Computed values

At the PBEsol on HSE06 geometries level, an Ir dopant on a Zr site (IrZr) in monoclinic ZrO<sub>2</sub> (charge -2, spin 1/2, about C1 symmetry, nucleus: Zr with 7 O at 2.05 to 2.22 Å, 3.58 Å from the atom with the most spin) (remark: hardly checked against measurements for such a metal; this charge is never the stable one; the isotropic part is numerically unsure by about 3 MHz; the isotropic part lacks core polarization) shows an isotropic ⁹¹Zr hyperfine coupling a of -7.07 MHz.
According to HSE06 hybrid DFT, an Y–H defect pair (Y<sub>Zr</sub>–H<sub>i</sub>) in ordered Hf<sub>0.5</sub>Zr<sub>0.5</sub>O<sub>2</sub> (Pc) (polar orthorhombic phase, Hf and Zr in alternate (001) planes, charge +1, spin 1/2, about C1 symmetry, nucleus: Zr with 7 O at 2.07 to 2.20 Å and 1 H at 2.43 Å, 3.2 Å from the atom with the most spin) (remark: a lower, rearranged state exists; the isotropic part is numerically unsure by about 3 MHz; the isotropic part lacks core polarization) has an isotropic ⁹¹Zr hyperfine coupling a of 3.02 MHz.